{"formula": "C1 N4 Nb4 Ta1", "sg": "P3m1", "xc": "DFT-r2SCAN", "room-temperature resistivity [μΩ-cm]": 23.8}
{"formula": "Ca1 Cu1 O2", "sg": "P4/mmm", "case": "+1.6% biaxial strain in (110), no Poisson relaxation", "xc": "DFT-PBEsol", "room-temperature resistivity [μΩ-cm]": 7.5}
{"formula": "Al1 C4 Nb6 Ru1", "sg": "P-6m2", "xc": "DFT-r2SCAN", "room-temperature resistivity [μΩ-cm]": 83.3}
{"formula": "Cu3 Ir1", "sg": "Pmmm", "xc": "DFT-PBEsol", "room-temperature resistivity [μΩ-cm]": 9.8}
{"formula": "Ba4 P1 Si1", "sg": "P4/mmm", "xc": "DFT-PBEsol", "remark": "doubtful", "room-temperature resistivity [μΩ-cm]": 100.2}
{"formula": "Ni4 Pd1 W1", "sg": "F-43m", "xc": "DFT-PBEsol", "room-temperature resistivity [μΩ-cm]": 32.7}
{"formula": "TaTiN", "sg": "P31m", "xc": "DFT-r2SCAN", "room-temperature resistivity [μΩ-cm]": 55.6}
{"formula": "BaSrGa2Al2", "sg": "P4mm", "xc": "DFT-PBEsol", "room-temperature resistivity [μΩ-cm]": 37.8}